cubic TaRb₂Br₆ [No. 225]
functional: SevenNet-l3i5 (machine-learned potential)
remark: without LO-TO splitting
top optical phonon: 193 cm⁻¹

Bi2AsSeCl [I-4m2]
functional: PET-OMat-S (machine-learned potential)
remark: without LO-TO splitting
top optical phonon: 206 cm⁻¹

hexagonal diamond (carbon)
functional: r2SCAN meta-GGA
remark: without LO-TO splitting
top optical phonon: 1328 cm⁻¹
lab value: C (diamond, Fd-3m): highest zone-centre phonon 1332 cm⁻¹ (single crystal, T2g, Raman)

trigonal NbMo₂WSe₈ [No. 156]
functional: r2SCAN+D3(BJ)
remark: without LO-TO splitting
top optical phonon: 349 cm⁻¹